Crystal & Space group & System & Theory & Work function [eV] \\
\hline
EuIr2Si2 & I4/mmm & (100)-oriented surface, 4.1 Å thin film & PBEsol & 4.27 \\
Pt4Pd3 & Immm & (100)-oriented surface, 5.5 Å thin film & BEEF-vdW & 5.48 \\
BaAg4As2 & P42/mnm & (001)-oriented surface, 6.4 Å thin film & r2SCAN & 3.95 \\
SrPdP & P213 & (001)-oriented surface, 12.7 Å thin film & HSE06 & 3.59 \\